Formula	Case	Method	Remark	Substitutional energy [eV]
pyrite-type MgO2	Al incorporated on the Mg sublattice, 1 of 16 replaced	HSE06	doubtful: it includes the strain energy of another functional's geometry	2.48